Compound	System	Theory	Remark	Shortest O–Y bond length [angstrom]	Longest O–Y bond [angstrom]
fluorinated bixbyite Y2O3(111) at a coverage of 9.3 F atoms nm⁻²	surface O atom (bonded to 4 Y; 1.9 Å below the surface's top heavy atom; one of 14 alike)	r2SCAN+rVV10	one of several forms of this termination	2.23	2.33